Simulation summary

Crystal  Space group  System  Method  Remark  Electron work function [eV]
W2Ag  Fmmm  (001) surface, 20.8 Å film  r2SCAN meta-GGA  -  5.83
layered perovskite Sr<sub>2</sub>VO<sub>4</sub>  -  (001) slab, 18.9 Å thin film  DFT (PBEsol)  doubtful  1.83
ScAl<sub>2</sub>In<sub>3</sub>N<sub>6</sub>  C2/m  (010) slab, 14.1 Å thin film  DFT (PBEsol)  -  4.76
WP<sub>2</sub>  C2/m  (110) slab, 11.6 Å thin film  DFT-LDA  -  5.00
Ta  -  (110) film, about 14 Å thick  DFT-LDA  -  4.99
PtNi<sub>4</sub>  C2/m  (100) slab, 10.8 Å thin film  RPBE  -  4.44
InSn  C2/m  (010) slab, 11.5 Å thin film  DFT (PBE)  -  3.85
TiNbGe<sub>2</sub>  Cmmm  (010) slab, 4.7 Å thin film  DFT (PBEsol)  -  3.86
PtCdPb  -  (110) film, about 9 Å thick, with Ag for the outermost Cd  DFT (PBEsol)  -  4.49
CoPt2Ni3  -  (100) film, about 13 Å thick (on the ordered crystal's own axes), with Ru for the outermost Pt  PBE+rVV10L  -  5.13
NaLiO4  P2/m  (110) surface, 7.6 Å film  DFT (PBEsol)  -  4.80
Pt<sub>2</sub>GeSi  Pmn2<sub>1</sub>  (100) slab, 3.7 Å thin film  DFT (PBE)  -  4.84